{"formula": "Cr5GeB2", "sg": "#140", "xc": "GGA-PBEsol", "density [g/cm³]": 7.27, "energy above competing phases [meV/atom]": 66, "states at Fermi level [per eV per atom]": 1.00}
{"formula": "HfTaBeSi", "sg": "P21/m", "xc": "r²SCAN", "density [g/cm³]": 11.01, "cohesive energy [eV/atom]": 6.33, "states at Fermi level [per eV per atom]": 0.376}